DFT results

r2SCAN gives HfCuZn in P-6m2, No. 187 a bulk modulus K of 125 GPa.
r2SCAN gives La2Ru3RhGe4 in P-4m2, No. 115 a bulk modulus K of 124 GPa.